{"formula": "gallium(III) oxide", "sg": "Fddd", "xc": "r2SCAN meta-GGA", "bulk modulus B_0 [GPa]": 164, "observed": "Ga2O3 (β, C2/m): bulk modulus 202 GPa"}
{"formula": "Bi2SnO4", "sg": "P1", "xc": "r²SCAN+rVV10", "formation energy from the elements [eV per atom]": -1.4}
{"formula": "NaInSe2", "sg": "R-3m", "xc": "r²SCAN+rVV10", "theoretical E_gap [eV]": 1.5}
{"formula": "Li2AgF6", "sg": "C2/m", "xc": "r2SCAN meta-GGA", "atomic volume [Å³/atom]": 11}
{"formula": "CuAsF5", "sg": "P-1", "xc": "r²SCAN+rVV10", "formation energy from the elements [eV per atom]": -2.0}
{"formula": "BeSc2SiO6", "sg": "P21/c", "xc": "r2SCAN meta-GGA", "shear modulus of elasticity [GPa]": 111, "tensile modulus [GPa]": 287}
{"formula": "YBiHfO5", "sg": "Pbca", "xc": "r²SCAN+rVV10", "crystal density [g/cm^3]": 8.12, "energy above the convex hull of competing phases [meV/atom]": 5, "cohesive energy [eV per atom]": 6.60}
{"formula": "ZrW2Mn4B4", "sg": "I4/mmm", "xc": "a learned potential, on a structure that the potential relaxed and DFT didn't", "V_MLIP (MLIP-relaxed geometry, not DFT-relaxed) [Å³/atom]": 10.72, "energy of formation ΔE_f from a machine-learned interatomic potential at the geometry optimized with that potential rather than DFT [eV per atom]": -0.321, "ΔE_MLIP vs. competing phases (MLIP-relaxed, not DFT-relaxed) [meV/atom]": 152}
{"formula": "Ni2Pd6Te", "sg": "Cmmm", "xc": "DFT (PBEsol)", "atomic volume [Å³/atom]": 15}
{"formula": "KLaNiN2", "sg": "Pnma", "xc": "r2SCAN meta-GGA", "crystal density [g/cm^3]": 4.62, "energy above the convex hull of competing phases [meV/atom]": 77, "cohesive energy [eV per atom]": 4.43}
{"formula": "Ta3WBe5B3", "sg": "P-6m2", "xc": "r2SCAN meta-GGA", "atomic volume [Å³/atom]": 10}
{"formula": "ZrVSbO7", "sg": "P21/m", "xc": "r²SCAN+rVV10", "net magnetization [Bohr magnetons per atom]": 0.0}
{"formula": "CdNiO2", "sg": "Fd-3m", "xc": "r²SCAN+U", "shear modulus of elasticity [GPa]": 72, "tensile modulus [GPa]": 190}
{"formula": "Ni2Pd9InSe2", "sg": "P4/mmm", "case": "double counting: fixed, bands: r2scan, kelvin: 600", "xc": "r²SCAN+DMFT at 600 K with a fixed double counting, paramagnetic", "PM-state E_gap (DMFT) [eV]": 0.0, "largest long-time local moment (z component, paramagnetic DMFT) [μ_B]": 0.78, "largest single-axis instantaneous local moment from dynamical mean-field theory [μ_B]": 1.04}
{"formula": "BaWSe4", "sg": "Pnma", "xc": "r²SCAN+rVV10", "net magnetization [Bohr magnetons per atom]": 0.0}
{"formula": "CsFe2P4", "sg": "Fddd", "xc": "r2SCAN meta-GGA", "formation energy from the elements [eV per atom]": -0.2}